| compound | system | method | remark | result |
|---|---|---|---|---|
| a 4-atom W cluster on monolayer 1T-PtSe2 | lowest form found, unreacted with the surface | r2SCAN+rVV10 | this method missed its lab check; rests on an intact structure that is metastable against reacting with the surface | energy per atom relative to the bulk metal 3.68 eV; binding energy per atom against free atoms (positive if bound) 4.67 eV; energy to split into adsorbed clusters of 2 and 2 atoms 5.06 eV |
| a 2-atom Mo cluster on Si(100)-(2×1), with one Cl on each dimer atom | lowest form found, including any reaction with the surface | rev-vdW-DF2 | the same calculation in r2SCAN+rVV10 missed its lab check; may include a change of the surface itself; it reacts with the surface, and a lower structure may well be missing | energy per atom relative to the bulk metal 1.98 eV; binding energy per atom against free atoms (positive if bound) 4.78 eV |
| a 6-atom Mo cluster on β-Si3N4(10-10) with 4.5 NH2 and 4.5 NH per nm² | lowest form found, unreacted with the surface | GGA-PBEsol | the same calculation in r2SCAN+rVV10 missed its lab check; may include a change of the surface itself; a lower flat form between the capping groups may have been missed; a cluster changed between flat and heaped in this method | energy per atom relative to the bulk metal 2.57 eV; binding energy per atom against free atoms (positive if bound) 4.55 eV |
| Al5 cluster adsorbed on the clean (-111) surface of monoclinic HfO2 | lowest-energy isomer identified, without surface reaction | r2SCAN+rVV10 | this method missed its lab check | energy per atom relative to the bulk metal 0.77 eV; binding energy per atom against free atoms (positive if bound) 2.96 eV; energy to split into adsorbed clusters of 3 and 2 atoms 1.52 eV |
| Ir_2 on α-cristobalite SiO2(101) with 4.9 F/nm² | lowest-energy isomer identified, without surface reaction | rev-vdW-DF2 | the same calculation in r2SCAN+rVV10 missed its lab check; rests on an intact structure that is metastable against reacting with the surface | energy per atom relative to the bulk metal 5.00 eV; binding energy per atom against free atoms (positive if bound) 2.70 eV |
| Mo4 on S-deficient monolayer MoS2 (freestanding, one S vacancy per 16 top S sites) | lowest-energy isomer identified, without surface reaction | rev-vdW-DF2 | the same calculation in r2SCAN+rVV10 missed its lab check; rests on an intact structure that is metastable against reacting with the surface | energy per atom relative to the bulk metal 2.25 eV; binding energy per atom against free atoms (positive if bound) 4.51 eV |
| a 2-atom Pd cluster on bare θ-TaN(0001), ending in Ta | lowest form found, unreacted with the surface | r2SCAN+rVV10 | this method missed its lab check; the program warned about an electronic state; the slab's magnetism may be an artefact; this method wrongly makes the bulk metal magnetic | energy per atom relative to the bulk metal -0.94 eV |
| Mo6/Ti(0001) | lowest-energy isomer identified, without surface reaction | GGA-PBEsol | the same calculation in r2SCAN+rVV10 missed its lab check; rests on an intact structure that is metastable against reacting with the surface; the program warned about an electronic state; the slab's magnetism may be an artefact | energy per atom relative to the bulk metal 0.84 eV; binding energy per atom against free atoms (positive if bound) 6.27 eV; energy to split into adsorbed clusters of 4 and 2 atoms 1.15 eV; energy to split into adsorbed clusters of 3 and 3 atoms 1.27 eV |
| a 2-atom Co cluster on bare tetragonal W2N(001), of the β-Mo2N type | lowest form found, including any reaction with the surface | r2SCAN+rVV10 | this method missed its lab check; it reacts with the surface, and a lower structure may well be missing; the slab's magnetism may be an artefact; the surface is metastable, as it has a lower form; the reference is hcp Co, though this method puts fcc lower | energy per atom relative to the bulk metal -0.07 eV |
| a 4-atom Au cluster on monolayer 1T-HfS2 | lowest form found, unreacted with the surface | rev-vdW-DF2 | the same calculation in r2SCAN+rVV10 missed its lab check | energy per atom relative to the bulk metal 1.24 eV; binding energy per atom against free atoms (positive if bound) 2.13 eV; energy to split into adsorbed clusters of 2 and 2 atoms 1.17 eV |
| Ir_6 adsorbed on NH-for-N substituted TiN(111) (the next N layer fully replaced by NH) | lowest-energy isomer identified, without surface reaction | GGA-PBEsol | the same calculation in r2SCAN+rVV10 missed its lab check; a larger cell may hold a lower, longer shape; an idealized termination | energy per atom relative to the bulk metal 2.94 eV; binding energy per atom against free atoms (positive if bound) 5.43 eV |
| adsorbed palladium cluster of 5 atoms on graphene | lowest-energy isomer identified, without surface reaction | r2SCAN+rVV10 | this method missed its lab check; this method wrongly makes the bulk metal magnetic | energy per atom relative to the bulk metal 2.00 eV |
| Co_5 cluster on the clean NiAl(110) surface | lowest-energy isomer identified, without surface reaction | r2SCAN+rVV10 | this method missed its lab check; the reference is hcp Co, though this method puts fcc lower | energy per atom relative to the bulk metal 1.00 eV |
| 2-atom Cu cluster on bare C54-TiSi2(001) | best structure found, including reacted configurations | r2SCAN+rVV10 | this method missed its lab check; it reacts with the surface, and a lower structure may well be missing; the thin slab distorts; the surface is metastable, as it has a lower form | energy per atom relative to the bulk metal 0.04 eV; binding energy per atom against free atoms (positive if bound) 4.10 eV |
| a 6-atom W cluster on bare α-MoO3(010) | lowest form found, unreacted with the surface | rev-vdW-DF2 | the same calculation in r2SCAN+rVV10 missed its lab check; an atom lies within the surface; rests on an intact structure that is metastable against reacting with the surface | energy per atom relative to the bulk metal 1.67 eV; binding energy per atom against free atoms (positive if bound) 7.07 eV; energy to split into adsorbed clusters of 3 and 3 atoms -1.92 eV |
| Pd_n (n = 5) on O-precovered Ru(0001) (¼ ML O in hcp hollows, 2×2 periodicity) | lowest-energy isomer identified, without surface reaction | RPBE | the same calculation in r2SCAN+rVV10 missed its lab check; a larger cell may hold a lower, longer shape; rests on an intact structure that is metastable against reacting with the surface; this method wrongly makes the bulk metal magnetic | energy per atom relative to the bulk metal 0.39 eV |
| a 2-atom Mo cluster on hydroxylated α-Al2O3(0001), with 15.3 bridging OH per nm² | lowest form found, unreacted with the surface | r2SCAN+rVV10 | this method missed its lab check | energy per atom relative to the bulk metal 4.00 eV; binding energy per atom against free atoms (positive if bound) 1.99 eV |
| Mo_2 cluster on 1L-MoTe2 | lowest-energy isomer identified, without surface reaction | r2SCAN+rVV10 | this method missed its lab check; rests on an intact structure that is metastable against reacting with the surface | energy per atom relative to the bulk metal 4.01 eV; binding energy per atom against free atoms (positive if bound) 1.98 eV |
| 4-atom Mo cluster on bare Si0.5Ge0.5(100), with buckled dimers (p(2×2)) | lowest-energy isomer identified, without surface reaction | GGA-PBEsol | the same calculation in r2SCAN+rVV10 missed its lab check; may include a change of the surface itself; an atom lies within the surface; a much lower form may have been missed; rests on an intact structure that is metastable against reacting with the surface; the flat form isn't level | energy per atom relative to the bulk metal 1.42 eV; binding energy per atom against free atoms (positive if bound) 5.70 eV; energy to split into adsorbed clusters of 2 and 2 atoms 1.13 eV |
| Co5/Cu(100) | lowest-energy isomer identified, without surface reaction | r2SCAN+rVV10 | this method missed its lab check; the reference is hcp Co, though this method puts fcc lower | energy per atom relative to the bulk metal 1.02 eV |
| Pd_4 cluster on 1L-WSe2 | lowest-energy isomer identified, without surface reaction | r2SCAN+rVV10 | this method missed its lab check; this method wrongly makes the bulk metal magnetic | energy per atom relative to the bulk metal 1.84 eV |
| a 5-atom Cu cluster on bare InP(110) | lowest form found, unreacted with the surface | r2SCAN+rVV10 | this method missed its lab check; may include a change of the surface itself; an atom lies within the surface; rests on an intact structure that is metastable against reacting with the surface | energy per atom relative to the bulk metal 0.88 eV; binding energy per atom against free atoms (positive if bound) 3.25 eV; energy to split into adsorbed clusters of 3 and 2 atoms 0.37 eV |
| Au_6 on clean Ge(100)-p(2×2) with buckled dimers | lowest-energy isomer identified, without surface reaction | rev-vdW-DF2 | the same calculation in r2SCAN+rVV10 missed its lab check; rests on an intact structure that is metastable against reacting with the surface | energy per atom relative to the bulk metal 0.26 eV; binding energy per atom against free atoms (positive if bound) 3.11 eV; energy to split into adsorbed clusters of 4 and 2 atoms 0.87 eV; energy to split into adsorbed clusters of 3 and 3 atoms 0.68 eV |